Simulation summary

## α-quartz SiO<sub>2</sub>, Na<sub>i</sub>, net spin 1 μB at charge 0 and 0 μB at charge -1, in a metastable form at charge -1
HSE06 hybrid DFT results
remark: one charge is never the lowest (negative U); such values missed their lab check
Franck–Condon relaxation energy in charge state 0 after a vertical transition from charge state -1: 3.47 eV
Franck–Condon relaxation energy in charge state -1 after a vertical transition from charge state 0: 1.93 eV

## monoclinic HfO2 in P21/c, interstitial O, net spin 1 μB at charge -1 and 0 μB at charge -2
DD-r²SCAN results
remark: one charge is never the lowest (negative U); such values missed their lab check
Franck–Condon relaxation energy in charge state -1 after a vertical transition from charge state -2: 1.63 eV
Huang–Rhys factor for lattice relaxation after the charge-state change -2 → -1, evaluated in charge state -1: 56
effective mode energy in charge state -1, one-dimensional -1/-2 configuration coordinate: 25 meV
Franck–Condon relaxation energy in charge state -2 after a vertical transition from charge state -1: 1.97 eV
Huang–Rhys factor for lattice relaxation after the charge-state change -1 → -2, evaluated in charge state -2: 64
effective mode energy in charge state -2, one-dimensional -1/-2 configuration coordinate: 28 meV

## beta-Si<sub>3</sub>N<sub>4</sub>, N<sub>i</sub>, net spin 1 μB at charge -2 and 0 μB at charge -3, in a metastable form at charge -2
HSE06 hybrid DFT results
remark: one charge is never the lowest (negative U); an unsure charge correction; from an extrapolated curve; such values missed their lab check
Franck–Condon relaxation energy in charge state -2 after a vertical transition from charge state -3: 0.88 eV
Huang–Rhys factor for lattice relaxation after the charge-state change -3 → -2, evaluated in charge state -2: 15